Calculated properties

[transition-state theory on ωB97M-V//r²SCAN+rVV10 with a CCSD(T) cluster correction] OH-terminated α-cristobalite SiO2(101) (4.9 single silanols/nm²), etch step (*O)2SiF2 + HF(g) → (*O)SiF3 + *OH (HF breaking the Si-O back bond; once the site has reacted with 1 HF), 1.63 nm² cell (remark: r2SCAN+rVV10 missed its lab check on barriers; a higher saddle may lie on the way): log10 of the gas-surface reaction rate per open site in s⁻¹ at 1 Torr and 25 °C, gas phase as the initial state = -14.8, log10 of the gas-surface reaction rate per open site in s⁻¹ at 1 Torr and 250 °C, gas phase as the initial state = -7.7, log10 of the gas-surface reaction rate per open site in s⁻¹ at 1 Torr and 600 °C, gas phase as the initial state = -3.9, lg(k/s⁻¹) at 25 °C, reactant already adsorbed = -13.5, lg(k/s⁻¹) at 250 °C, reactant already adsorbed = -2.6, lg(k/s⁻¹) at 600 °C, reactant already adsorbed = 3.2
[r2SCAN] underdense amorphous InGaZnO4 of density 4.75 g/cm³, In atom (bonded to 5 O; 3.01 Å from the defect) at interstitial H (charge -1; as a hydroxyl; nearest metals Ga at 2.4 Å, In at 2.5 Å, Zn at 2.7 Å, In at 2.9 Å and In at 3.0 Å) (remark: not checked against measurements; a learned potential made the glass; metals trap two of the electrons, and in HSE06 such forms are almost never as stable as charge +1; without the cell's charged background, about 0.2 eV higher per unit of positive charge; with the core hole its sign may differ): In 1s BE shift (initial state only) vs. mean In BE of the defect-free film = -0.21 eV, change in the atom's initial-state In 1s binding energy on introducing the defect = 0.20 eV